Computed values

According to r2SCAN+D3(BJ), TaWS2Se2 (P-6m2) has an E_form of -0.94 eV atom⁻¹. At the AM05 level, tetragonal WO₃ (P4/ncc) (remark: doubtful: it includes the strain energy of another functional's geometry) shows an E_form of -2.08 eV atom⁻¹. As measured, WO3 (yellow, P21/c) has a formation enthalpy of -200.8 kcal/mol, or -2.177 eV/atom (298 K). According to PBE, rhombohedral ordered Hf₀.₄Zr₀.₆O₂ (R3̄m) has an E_form of -3.42 eV atom⁻¹. At the PBE+U level, NdFe3Co4O12 (P1) shows an E_form of -1.66 eV atom⁻¹. At the WC level, tetragonal lead titanium oxide (Pb₃TiO₅) (I4/mcm) (remark: doubtful: it includes the strain energy of another functional's geometry) shows an E_form of -1.79 eV atom⁻¹. At the PBEsol level, Li2TaNbS6 (P4/m) shows an E_form of -0.91 eV atom⁻¹. At the r2SCAN+D3(BJ)-ATM level, monoclinic ordered Hf₀.₅Zr₀.₅GeO₄ (Cm) shows an E_form of -2.71 eV atom⁻¹. According to revPBE, tetragonal thallium aluminum antimonide (TlAlSb₂) (P4̄m2) has an E_form of -0.03 eV atom⁻¹. At the PBE level, monoclinic In₂GaSb₂P (Cm) shows an E_form of -0.16 eV atom⁻¹. At the TPSS level, hexagonal NbSiC₂ (P6₃mc) (remark: doubtful: it includes the strain energy of another functional's geometry) shows an E_form of 0.07 eV atom⁻¹. At the LAK level, orthorhombic zinc manganese telluride (ZnMnTe₂) (Pmmm) (remark: doubtful: it includes the strain energy of another functional's geometry) shows an E_form of -0.24 eV atom⁻¹. At the WC level, Ba2ZrTiO6 (P4/mmm) (remark: doubtful: it includes the strain energy of another functional's geometry) shows an E_form of -3.51 eV atom⁻¹. According to PW91, cubic intermetallic CoPt (Pm3̄m) has an E_form of 0.10 eV atom⁻¹. In the lab, CoPt (P4/mmm) shows a formation enthalpy of -26.8 kJ/mol (ordered). At the PBEsol level, Pb3Sn2Se2Te3 (I4mm) (remark: doubtful: it includes the strain energy of another functional's geometry) shows an E_form of -0.41 eV atom⁻¹. At the MACE-MPA-0 (machine-learned potential) level, hexagonal KBi₄O₆I (P6/mmm) shows an E_form of -1.27 eV atom⁻¹. At the PBEsol level, SnSiO4 (Cmmm) shows an E_form of -2.12 eV atom⁻¹.